First-principles data

We ran HSE on the carbon–silicon complex (C_O–Si_Hf) in o-HfO₂ [Pca2₁] (charge +1, spin 1/2, on the O site with 4 Hf at a mean 2.18 Å, about C1 symmetry, nucleus: Hf with 7 O at 2.03 to 2.27 Å, 3.47 Å from the atom with the most spin) (remark: the electron may be partly the host's own) and found that its net spin on the atom (in its Voronoi cell) is 0.009 electrons, its net p spin on the atom (in its PAW sphere) is 0.001 electrons and its net d spin on the atom (in its PAW sphere) is 0.008 electrons.
We ran r2SCAN on HSE06 geometries on the sulfur–vacancy complex (S_C–Va_Si) in 4H-SiC [P6₃mc] (4H polytype, charge 0, spin 1, on the hexagonal site of C and the hexagonal site of Si, about Cs symmetry, nucleus: C with 3 Si at 1.82 Å, 3.33 Å from the atom with the most spin) and found that its net spin on the atom (in its Voronoi cell) is 0.440 electrons.